Calculated properties

K3Nb2O9Ta [Cmmm], uniaxial ε_[010] = +1%, ε⊥ = 0 by PET-OMat-S+D3(BJ) (machine-learned potential) -> energy relative to the unstrained cell 1.301 meV/atom, uniaxial stress, positive in tension 3.162 GPa
ordered Zr0.5Ti0.5PtSi2 [Pm], under biaxial strain of -1.5% in the (010) plane by PET-MAD-S 1.6 (machine-learned potential) -> energy relative to the unstrained cell 3.574 meV/atom, mean in-plane stress, positive in tension -2.545 GPa
NbO5V [Pm], +1.6% biaxial strain parallel to (001), zero out-of-plane strain by PET-OMat-S+D3(BJ) (machine-learned potential) -> energy relative to the unstrained cell 5.309 meV/atom, mean in-plane stress, positive in tension 3.934 GPa
zinc blende ZnO, applied [001]–[110] shear of +1.8% by MACE-MPA-0 (machine-learned potential) -> energy relative to the unstrained cell 0.814 meV/atom, shear stress 1.165 GPa
IrO4Ru [Cmmm], -2.4% biaxial strain parallel to (010), zero out-of-plane strain by MACE-MPA-0 (machine-learned potential) -> energy relative to the unstrained cell 26.91 meV/atom, mean in-plane stress, positive in tension -17.36 GPa
S4SnTi [I-4], uniaxially strained by +1.5% along [001] by LDA -> energy relative to the unstrained cell 0.424 meV/atom, uniaxial stress, positive in tension 0.394 GPa
Bi2GeTe4, sheet, strained +1.6% along both in-plane axes by MACE-MPA-0 (machine-learned potential) -> energy relative to the unstrained cell 3.244 meV/atom, mean in-plane stress, positive in tension 1.349 N/m
bismuth oxyselenide (Bi2O2Se) [I4/mmm], applied [100]–[001] shear of +4.5% by LDA -> energy relative to the unstrained cell 2.231 meV/atom, shear stress 0.903 GPa
YSi2NbO8 [I-4], -1.2% biaxial strain in the (001) plane by PBE -> energy relative to the unstrained cell 4.146 meV/atom, mean in-plane stress, positive in tension -5.316 GPa
SSeSn [P21/m], +1.6% biaxial strain parallel to (100), zero out-of-plane strain by PBE+D3(BJ) -> energy relative to the unstrained cell 5.076 meV/atom, mean in-plane stress, positive in tension 2.082 GPa
Cl6TeTl2 [Fm-3m], under biaxial strain of +0.75% in the (001) plane by LDA -> energy relative to the unstrained cell 0.107 meV/atom, mean in-plane stress, positive in tension 0.258 GPa
MnFe2Si [Fm-3m], +2.4% uniaxial strain along [111] by MACE-MPA-0 (machine-learned potential) -> energy relative to the unstrained cell 6.429 meV/atom, uniaxial stress, positive in tension 7.678 GPa
ordered In0.8Ga0.2P0.6As0.4 [R3m], under biaxial strain of +2.4% in the (0001) plane by PBE+D3 -> energy relative to the unstrained cell 11.10 meV/atom, mean in-plane stress, positive in tension 2.695 GPa
Co6Ge3NbSi3 [P6mm], applied [0001]–[1-100] shear of +1.5% by MACE-MPA-0 (machine-learned potential) -> energy relative to the unstrained cell 0.590 meV/atom, shear stress 1.015 GPa
Ruddlesden–Popper SRO327 [I4/mmm], under biaxial strain of -2.25% in the (100) plane by PET-OMat-S (machine-learned potential) -> energy relative to the unstrained cell 11.19 meV/atom, mean in-plane stress, positive in tension -6.181 GPa
ferroelectric orthorhombic hafnium(IV) oxide, under biaxial strain of +1% in the (001) plane by PBE (remark: doubtful) -> energy relative to the unstrained cell 2.707 meV/atom
O4TiW [Pmmm], +3% biaxial strain parallel to (100), zero out-of-plane strain by PET-OMAD-S (machine-learned potential) -> energy relative to the unstrained cell 30.64 meV/atom, mean in-plane stress, positive in tension 14.02 GPa
GeSi9 [R3m], -3% biaxial strain in the (0001) plane by SevenNet-0 (machine-learned potential) -> energy relative to the unstrained cell 21.16 meV/atom, mean in-plane stress, positive in tension -5.396 GPa
Rh3Si2 [P-3m1], under biaxial strain of -3% in the (10-10) plane by MACE-MPA-0 (machine-learned potential) -> energy relative to the unstrained cell 26.24 meV/atom, mean in-plane stress, positive in tension -10.32 GPa
niobium monophosphide (NbP) [I41md], uniaxially strained by +1.5% along [001] by PBE -> energy relative to the unstrained cell 2.398 meV/atom, uniaxial stress, positive in tension 3.158 GPa
N11Na3V6 [P4bm], under biaxial strain of +2.4% in the (100) plane by PET-MAD-S 1.6 (machine-learned potential) -> energy relative to the unstrained cell 4.757 meV/atom, mean in-plane stress, positive in tension 2.269 GPa
double perovskite AlO6SbSr2, uniaxially strained by +2.25% along [110] by PET-OMat-S (machine-learned potential) -> energy relative to the unstrained cell 4.741 meV/atom, uniaxial stress, positive in tension 5.507 GPa
ordered Hf0.5Zr0.25Ti0.25O2 [Pmm2], under biaxial strain of +2% in the (001) plane by MACE-MPA-0 (machine-learned potential) -> energy relative to the unstrained cell 4.703 meV/atom, mean in-plane stress, positive in tension 1.847 GPa
GaO3Sc [R3c], under biaxial strain of -2% in the (0001) plane by PBEsol -> energy relative to the unstrained cell 10.54 meV/atom, mean in-plane stress, positive in tension -8.050 GPa
AlGa3In2P6 [Cm], under biaxial strain of +1.6% in the (100) plane by PET-MAD-S 1.6 (machine-learned potential) -> energy relative to the unstrained cell 5.393 meV/atom, mean in-plane stress, positive in tension 2.384 GPa
InN2Y [P4/nmm], under biaxial strain of -0.75% in the (001) plane by PBE -> energy relative to the unstrained cell 1.248 meV/atom, mean in-plane stress, positive in tension -1.979 GPa
Ba2O6RuSn [P4/mmm], under biaxial strain of -0.5% in the (001) plane by MACE-MPA-0 (machine-learned potential) -> energy relative to the unstrained cell 0.552 meV/atom, mean in-plane stress, positive in tension -1.277 GPa
Al2Cl2Cu2PSb [C2], under biaxial strain of +1.6% in the (100) plane by PBE -> energy relative to the unstrained cell 3.104 meV/atom, mean in-plane stress, positive in tension 1.244 GPa
Ga2TeSe [P63mc], +3% biaxial strain in the (0001) plane by PBE+D3(BJ) -> energy relative to the unstrained cell 12.48 meV/atom, mean in-plane stress, positive in tension 2.425 GPa
Pd2Au2In3Sn [Amm2], +2.4% uniaxial strain along [001], other dimensions held by PBEsol (remark: doubtful) -> energy relative to the unstrained cell 5.302 meV/atom
SnPtS4, sheet, -1% biaxial strain in its plane by PBEsol -> energy relative to the unstrained cell 2.446 meV/atom, mean in-plane stress, positive in tension -1.058 N/m
AsGaP2, sheet, uniaxial Δa/a0 = +1.5%, with a the shortest lattice vector by PBE -> energy relative to the unstrained cell 1.596 meV/atom, uniaxial stress, positive in tension 1.076 N/m